First-principles data

Sc4Al3N7 in Immm, +2.4% (001) biaxial strain by PBE => hole eff. mass (directional harmonic avg.) 0.514 m_e
ferroelectric LiNbO3, +6.75% shear deformation between [1-100] and [0001] by PBE => strain energy per atom 7.467 meV per atom, tangential stress 3.289 GPa
Ba3PbTa2O9 in P-3m1 by PBEsol => hole eff. mass (directional harmonic avg.) 0.534 m_e
L12 Ni3Pt in Pm-3m by r2SCAN => cell volume per atom 11.9 Å3/atom